Within r2SCAN, neutral V_Nb in cubic BiNb6Sb (Pm-3, No. 200) (32-atom cell) is found to have a density of states within about 0.4 eV of the Fermi energy of 0.633 states/eV per atom.